r2SCAN on r2SCAN+rVV10 geometries run on a-SiO2 (4.1 F/nm²), Al atom (in CH3AlCl; bonded to C and Cl, and to 2 O of the surface) of reacted AlMe2Cl (split into CH3AlCl (on O) and CH3 (on Si)), adsorbate coverage of 0.69 per nm² (remark: one small patch, and a learned potential made the glass; the surface is metastable, as it has a lower form; other products may be lower) finished: Bader charge of Al (ground state) = 2.38 e, Bader charge of Al (with the core hole, counting its charge) = 2.61 e, adsorbate's gain of Bader electrons with the core hole (which overstates the charge transfer) = 0.24
r2SCAN run on NbC (No. 225), Al diffusion via vacancies, occupying the C lattice site, associated with a missing C atom finished: Bader charge of Al (in the lowest state) = 0.42 e, magnetic moment of Al (in the lowest state) = 0.0 μB, relaxation volume (in the lowest state) = 11.1 Å³, shortest Al-Nb distance (in the lowest state) = 2.44 Å, shortest Al-C distance (in the lowest state) = 3.17 Å
r2SCAN run on substitutional aluminum on an tungsten site in a-W39Si23N38, unweighted average over sites (remark: a learned potential made the glass) finished: Bader charge of Al = 2.04 e, Bader volume of Al = 6.3 Å³, magnetic moment of Al = 0.0 μB, distance from Al to its nearest atom = 1.93 Å
r2SCAN on r2SCAN+rVV10 geometries run on a-Al2O3 (7.2 OH/nm²), surface Al atom (bonded to 5 O, and to F of the adsorbate; 2.0 Å below the adsorbate-free surface's top heavy atom) beside intact adsorbed CH3F, adsorbate coverage of 0.90 per nm² (remark: one small patch, and a learned potential made the glass; the surface is metastable, as it has a lower form) finished: Bader charge of Al (ground state) = 2.52 e, Bader charge of Al (with the core hole, counting its charge) = 2.98 e
r2SCAN run on wurtzite AlN, vacancy–C complex (VAl–CN), charge state -2 finished: Bader charge of Al (mean over 3 atoms 2.3 Å from the defect's centre) = 2.37 e, Bader charge of N (mean over 3 atoms 2.6 Å from the defect's centre) = -2.26 e, Bader charge of Al (mean over 5 atoms 3.3 Å from the defect's centre) = 2.40 e, Bader charge of N (mean over 3 atoms 3.8 Å from the defect's centre) = -2.37 e, Bader charge of Al (mean over 2 atoms 3.8 Å from the defect's centre) = 2.39 e, Bader charge of Al (mean over 2 atoms 3.9 Å from the defect's centre) = 2.39 e
r2SCAN run on Ru (P63/mmc), cleavage through a sheet of Al on Ru sites in the (0001) plane, 3.95 Al per nm² or 1 per 4 primitive cells of the plane, neutral cell, cut between atomic planes 2.13 Å apart, with Al on the relaxed surface after cleaving finished: Bader charge of Al = 1.59 e, shortest Al-Ru distance = 2.709 Å, height of Al above the outermost host atom = 0.16 Å
r2SCAN on r2SCAN+rVV10 geometries run on bare Al(111) slab, surface Al atom (bonded to 9 Al, and to O of the adsorbate; 0.2 Å above the adsorbate-free surface's top heavy atom) beside intact adsorbed H2O, adsorbate coverage of 0.91 per nm² finished: Bader charge of Al (ground state) = 0.49 e, Bader charge of Al (with the core hole, counting its charge) = -0.80 e
r2SCAN run on additional aluminum atom in the amorphous AlN matrix, charge state 0, averaged over cells (remark: a learned potential made the glass; charge or spin leaves the guest in some cells) finished: Bader charge of Al (at the transition state of migration) = 2.08 e, net spin moment (at the transition state of migration) = 1 μB, distance from Al to its nearest atom (at the transition state of migration) = 1.87 Å, strain energy of the glass (at the transition state of migration) = 8.83 eV
r2SCAN on r2SCAN+rVV10 geometries run on (0001)-oriented 4H-SiC with a single OH attached to every outermost silicon atom, Al atom (bonded to 3 C, and to O of the surface) of intact adsorbed AlEt3, adsorbate coverage of 1.02 per nm² (remark: an idealized termination) finished: Bader charge of Al (ground state) = 2.29 e, Bader charge of Al (with the core hole, counting its charge) = 2.31 e, adsorbate's gain of Bader electrons with the core hole (which overstates the charge transfer) = 0.14
r2SCAN run on WSi2 (No. 139), Al atom occupying a W lattice site (AlW) finished: Bader charge of Al = 2.13 e, magnetic moment of Al = 0.0 μB, relaxation volume = 3.2 Å³, shortest Al-Si distance = 2.63 Å, shortest Al-W distance = 3.18 Å
r2SCAN run on substitutional aluminum on an tantalum site in a-Ta50N32O18, unweighted average over sites (remark: a learned potential made the glass) finished: Bader charge of Al = 2.01 e, Bader volume of Al = 6.1 Å³, magnetic moment of Al = 0.0 μB, distance from Al to its nearest atom = 1.93 Å
r2SCAN on r2SCAN+rVV10 geometries run on bare, unpassivated (110) RuAl, surface Al atom (bonded to 6 Ru and 2 Al, and to O of the adsorbate; level with the adsorbate-free surface's top heavy atom; one of 3 alike) beside reacted O3 (split into 3 × O (on Al and Ru)), adsorbate coverage of 1.00 per nm² (remark: other products may be lower) finished: Bader charge of Al (ground state) = 2.01 e, Bader charge of Al (with the core hole, counting its charge) = 0.96 e, range of the initial-state Al 2p3/2 shifts over the like atoms (highest less lowest) = 0.08 eV
rev-vdW-DF2 run on single Al atom on freestanding 1H-TaS2 monolayer with one S vacancy in the top S layer, adsorption geometry, approach from the underside finished: Bader charge of Al = 1.08 e, Hirshfeld moment of Al = 0.00 μB, net spin moment = 0 μB, shortest Al-S distance = 2.51 Å, shortest Al-Ta distance = 3.20 Å
r2SCAN run on Ta (Im-3m), Al on Ta's site finished: Bader charge of Al = -0.09 e, magnetic moment of Al = 0.0 μB, relaxation volume = -1.9 Å³, shortest Al-Ta distance = 2.89 Å
r2SCAN run on interstitial Al in amorphous SiOCN containing 11% H, charge state +1, averaged over cells (remark: the glass is a bond-switching model) finished: Bader charge of Al (at the transition state of migration) = 2.11 e, net spin moment (at the transition state of migration) = 0 μB, distance from Al to its nearest atom (at the transition state of migration) = 1.68 Å, strain energy of the glass (at the transition state of migration) = 4.73 eV
r2SCAN run on additional aluminum atom in the amorphous TiSi matrix, initially placed in the largest voids and relaxed, averaged over sites (remark: a learned potential made the glass) finished: Bader charge of Al (at rest) = 1.28 e, Bader volume of Al (at rest) = 8.9 Å³, magnetic moment of Al (at rest) = 0.0 μB, distance from Al to its nearest atom (at rest) = 2.39 Å
r2SCAN run on additional aluminum atom in the amorphous HfO2 matrix, charge state +1, averaged over the lowest-energy site in each cell (remark: a learned potential made the glass; charge or spin leaves the guest in some cells) finished: Bader charge of Al = 1.98 e, net spin moment = 0 μB
r2SCAN run on Al on Ru's site in amorphous Ru46W28N26, mean over sites (remark: a learned potential made the glass) finished: Bader charge of Al = 2.05 e, Bader volume of Al = 5.3 Å³, magnetic moment of Al = 0.0 μB, distance from Al to its nearest atom = 1.94 Å
r2SCAN run on an extra Al atom in amorphous MgSiO3, charge +1, mean over cells' lowest sites (remark: a learned potential made the glass) finished: Bader charge of Al = 2.59 e, net spin moment = 0 μB
r2SCAN run on W(110)/a-Al2O3/W(110), Al atom (bonded to 4 O at 1.77 to 1.85 Å; 3.6 Å into the amorphous Al2O3 from the electrode's outer plane) in a stack (remark: one small model of the interface; the stack has a lower, rebuilt form) finished: Bader charge of Al (ground state) = 2.58 e, gain of electrons on the atom with a core hole (in the bands within about 1 eV of the Fermi level) = 0.03
r2SCAN on r2SCAN+rVV10 geometries run on β-Si3N4(0001) with 6.0 NH2 and 6.0 NH per nm², Al atom (in CH3AlCl; bonded to C and Cl, and to 3 N of the surface) of the adsorbed product of the step N-H* + AlMe2Cl → N-AlMeCl* + CH4, coverage 0.67 per nm² (remark: the product may have lower forms) finished: Bader charge of Al (ground state) = 2.38 e, Bader charge of Al (with the core hole, counting its charge) = 2.52 e, adsorbate's gain of Bader electrons with the core hole (which overstates the charge transfer) = 0.47
r2SCAN+rVV10 run on single Al atom on suspended single-layer 1T-TiS2 with one V_S in the top face, adsorption geometry, approach from the underside finished: Bader charge of Al = 1.72 e, shortest Al-S distance = 2.27 Å
r2SCAN run on additional aluminum atom in the amorphous Ru72B28 matrix, initially placed in the largest voids and relaxed, averaged over sites (remark: a learned potential made the glass) finished: Bader charge of Al (at the easiest hop's saddle) = 2.16 e, Bader volume of Al (at the easiest hop's saddle) = 4.5 Å³, magnetic moment of Al (at the easiest hop's saddle) = 0.0 μB, distance from Al to its nearest atom (at the easiest hop's saddle) = 2.26 Å
r2SCAN run on TiN(001)/a-Al2O3/TiN(001) stack with 5.2 extra O atoms per nm², Al atom (bonded to 5 O at 1.84 to 1.94 Å and 1 N at 2.11 Å; 2.0 Å into the amorphous Al2O3 from the electrode's outer plane) in a stack (remark: one small model of the interface; the stack has a lower, rebuilt form) finished: Bader charge of Al (ground state) = 2.59 e, gain of electrons on the atom with a core hole (in the bands within about 1 eV of the Fermi level) = 0.00